Calculated properties

Within DFT-PBE, hexagonal intermetallic TiNbCo6 (P6_3/mmc) is found to have an atomic volume of 12 Å³/atom.